Computed values

Formula  Space group  Case  Theory  Remark  Result
diamond cubic Si  Fd-3m  Ga on Si's site  r2SCAN, against HSE06's band edges  -  acceptor ionization energy ΔE_A from the valence band edge 0.14 eV; depth of the defect's deepest level from the nearer band edge 0.14 eV
orthorhombic Mg2CdSeS2  #36  point defect Ag_Mg  r2SCAN+rVV10, against HSE06's band edges  -  acceptor ionization energy ΔE_A from the valence band edge 1.50 eV
cubic In4Sb3As  #215  point defect Sn_Sb  r2SCAN+rVV10, against HSE06's band edges  -  acceptor ionization energy ΔE_A from the valence band edge 0.07 eV; depth of the defect's deepest level from the nearer band edge 0.07 eV
trigonal GeAs4Se7  #164  point defect Mn_As  r2SCAN+rVV10, against HSE06's band edges  -  acceptor ionization energy ΔE_A from the valence band edge 0.33 eV; depth of the defect's deepest level from the nearer band edge 0.33 eV
monoclinic BeGeAsP  #9  point defect Ga_As  r2SCAN, against HSE06's band edges  -  acceptor ionization energy ΔE_A from the valence band edge 0.92 eV; depth of the defect's deepest level from the nearer band edge 0.47 eV
realgar (As4S4)  -  point defect In_As  r2SCAN+rVV10, against HSE06's band edges  -  acceptor ionization energy ΔE_A from the valence band edge 1.67 eV; depth of the defect's deepest level from the nearer band edge 0.59 eV; defect emission peak energy 1.35 eV; classical energy barrier to non-radiative capture at the defect 1.42 eV
rhombohedral Rb2GeTe3O12  #166  point defect V_Rb  r2SCAN, against HSE06's band edges  -  acceptor ionization energy ΔE_A from the valence band edge 0.90 eV; depth of the defect's deepest level from the nearer band edge 0.90 eV
monoclinic Ag2ZnIn2S5  #8  point defect Sb_S  r2SCAN, against HSE06's band edges  -  acceptor ionization energy ΔE_A from the valence band edge 1.10 eV; depth of the defect's deepest level from the nearer band edge 0.15 eV
orthorhombic Cs2Sn2ICl5  #38  point defect S_I  a hydrogen-like model (on r2SCAN+rVV10's band mass)  a hydrogen-like estimate  acceptor ionization energy ΔE_A from the valence band edge 0.00 eV; depth of the defect's deepest level from the nearer band edge 0.00 eV
Zn2SiO4  Pbca  interstitial F  r2SCAN, against HSE06's band edges  -  acceptor ionization energy ΔE_A from the valence band edge 1.90 eV; depth of the defect's deepest level from the nearer band edge 1.90 eV
cubic perovskite SrSiO3  -  point defect Ga_Si  r2SCAN, against HSE06's band edges  -  acceptor ionization energy ΔE_A from the valence band edge 0.51 eV; depth of the defect's deepest level from the nearer band edge 0.51 eV
cubic Mg3HgS4  #215  point defect Li_Hg  r2SCAN, against HSE06's band edges  -  acceptor ionization energy ΔE_A from the valence band edge 0.86 eV; depth of the defect's deepest level from the nearer band edge 0.86 eV; defect emission peak energy 1.31 eV; classical energy barrier to non-radiative capture at the defect 0.53 eV
monoclinic Sn3GeO5  #4  point defect Bi_Ge  r2SCAN, against HSE06's band edges  -  acceptor ionization energy ΔE_A from the valence band edge 0.23 eV; depth of the defect's deepest level from the nearer band edge 0.23 eV
Ga7AlP8  F-43m  Mn on Al's site  r2SCAN, against HSE06's band edges  -  acceptor ionization energy ΔE_A from the valence band edge 0.69 eV; depth of the defect's deepest level from the nearer band edge 0.69 eV
Mg5Te4Se  P3m1  As on Se's site  r2SCAN+rVV10, against HSE06's band edges  -  acceptor ionization energy ΔE_A from the valence band edge 1.02 eV; depth of the defect's deepest level from the nearer band edge 1.02 eV
tungstenite (WS2)  #194  point defect N_S  r2SCAN+rVV10, against HSE06's band edges  -  acceptor ionization energy ΔE_A from the valence band edge 0.16 eV; depth of the defect's deepest level from the nearer band edge 0.16 eV
cubic In7AlAs8  #216  point defect Li_In  a hydrogen-like model (on r2SCAN+rVV10's band mass)  a hydrogen-like estimate  acceptor ionization energy ΔE_A from the valence band edge 0.04 eV; depth of the defect's deepest level from the nearer band edge 0.14 eV
rhombohedral As2Te2Se  #166  point defect Ni_As  r2SCAN+rVV10, against HSE06's band edges  relaxed again to a volume 8% larger than its try's  acceptor ionization energy ΔE_A from the valence band edge 0.15 eV; depth of the defect's deepest level from the nearer band edge 0.15 eV
Ba2CrO5  C2/m  V on Cr's site  r2SCAN, against HSE06's band edges  -  acceptor ionization energy ΔE_A from the valence band edge 0.72 eV; depth of the defect's deepest level from the nearer band edge 0.72 eV
tetragonal Al2GeTe  #122  point defect Be_Al  r2SCAN, against HSE06's band edges  -  acceptor ionization energy ΔE_A from the valence band edge 0.07 eV; depth of the defect's deepest level from the nearer band edge 0.07 eV
tetragonal Sr2HfO4  #138  point defect Y_Hf  r2SCAN, against HSE06's band edges  -  acceptor ionization energy ΔE_A from the valence band edge 1.21 eV; depth of the defect's deepest level from the nearer band edge 1.21 eV; defect emission peak energy 3.17 eV; classical energy barrier to non-radiative capture at the defect 2.41 eV
rhombohedral Mg2TeSe  #160  point defect Ag_Mg  r2SCAN+rVV10, against HSE06's band edges  -  acceptor ionization energy ΔE_A from the valence band edge 1.13 eV; depth of the defect's deepest level from the nearer band edge 1.13 eV
rhombohedral GaAlAsP  #160  point defect Au_Al  r2SCAN, against HSE06's band edges  -  acceptor ionization energy ΔE_A from the valence band edge 0.80 eV; depth of the defect's deepest level from the nearer band edge 0.80 eV
NiAs-type MgTe  -  point defect Cu_Mg  r2SCAN+rVV10, against HSE06's band edges  -  acceptor ionization energy ΔE_A from the valence band edge 0.51 eV; depth of the defect's deepest level from the nearer band edge 0.51 eV; defect emission peak energy 0.58 eV; classical energy barrier to non-radiative capture at the defect 0.20 eV
tetragonal MgCdSe2  #115  point defect Ag_Cd  r2SCAN+rVV10, against HSE06's band edges  -  acceptor ionization energy ΔE_A from the valence band edge 1.07 eV; depth of the defect's deepest level from the nearer band edge 1.07 eV; defect emission peak energy 1.17 eV; classical energy barrier to non-radiative capture at the defect 1.36 eV
tetragonal Bi2OSe2  #129  point defect Ca_Bi  a hydrogen-like model (on r2SCAN+rVV10's band mass)  a hydrogen-like estimate  acceptor ionization energy ΔE_A from the valence band edge 0.00 eV; depth of the defect's deepest level from the nearer band edge 0.00 eV
tetragonal Cd4BeTe5  #82  point defect Ag_Cd  r2SCAN+rVV10, against HSE06's band edges  -  acceptor ionization energy ΔE_A from the valence band edge 0.15 eV; depth of the defect's deepest level from the nearer band edge 0.15 eV
In2SnTe  I-42d  Pd on In's site  r2SCAN+rVV10, against HSE06's band edges  -  acceptor ionization energy ΔE_A from the valence band edge 0.17 eV; depth of the defect's deepest level from the nearer band edge 0.17 eV
beta-InSe  -  point defect Pt_In  r2SCAN+rVV10, against HSE06's band edges  -  acceptor ionization energy ΔE_A from the valence band edge 0.70 eV; depth of the defect's deepest level from the nearer band edge 0.50 eV; defect emission peak energy 0.39 eV; classical energy barrier to non-radiative capture at the defect 0.12 eV
NiSi64  R-3m  interstitial N  a hydrogen-like model (on r2SCAN's band mass)  a hydrogen-like estimate  acceptor ionization energy ΔE_A from the valence band edge 0.04 eV; depth of the defect's deepest level from the nearer band edge 0.04 eV
C5H4O2N4  P-1  C on N's site  r2SCAN+rVV10, against HSE06's band edges  -  acceptor ionization energy ΔE_A from the valence band edge 1.62 eV; depth of the defect's deepest level from the nearer band edge 1.53 eV
Cu3PSe2S2  Pmn21  Mn on P's site  r2SCAN, against HSE06's band edges  -  acceptor ionization energy ΔE_A from the valence band edge 0.81 eV; depth of the defect's deepest level from the nearer band edge 0.77 eV; defect emission peak energy 0.73 eV; classical energy barrier to non-radiative capture at the defect 1.61 eV